crystal  case  theory  remark  segregation energy relative to the most stable bulk W site (negative = bound) [eV]
interstitial O at the asymmetric 52.2° grain boundary (3 -4 0)/(2 -11 10) (Σ75) in bcc W  site ranked 106 of 117 from the most stable by a learned potential, 0.66 solute atoms per nm²  GGA-PBEsol  not checked against measurements; it moved off that site as it relaxed  -1.14